Calculated properties

| Compound | Case | Method | Remark | Nuclear quadrupole coupling constant C_Q of ⁷¹Ga [MHz] |
|---|---|---|---|---|
| gallium zinc oxide (amorphous, 2 Ga per 1 Zn) | Ga atom (bonded to 5 O; to 4 O without the defect; 2.57 Å from the defect) at an O vacancy holding two H (charge +2; as one H on metal and a hydroxyl; the missing O was bonded to 2 Ga and 1 Zn; nearest metals Zn at 1.7 Å, Ga at 1.8 Å, Ga at 3.1 Å, Ga at 3.3 Å and Ga at 3.3 Å) | HSE06 on r2SCAN geometries | such values missed their lab check; a learned potential made the glass; includes a lasting rearrangement of the glass; the sign means little, as η is near 1 | 26.8 |